BN (space group F-43m), vacancy of B, charge 0, spin 3/2, about Td symmetry, nucleus: B with 4 N at 1.52 to 1.58 Å, 1.52 Å from the atom with the most spin, mean of 12 alike
functional: HSE
remark: in a test radical the isotropic part was over 25% off the all-electron value
principal ¹¹B hyperfine coupling constant of smallest magnitude: -3.70 MHz
middle ¹¹B hyperfine tensor eigenvalue (ordered by magnitude): -6.40 MHz
¹¹B hyperfine tensor eigenvalue of largest magnitude: -7.01 MHz
core-polarization contribution to the ¹¹B isotropic hyperfine coupling constant: 0.54 MHz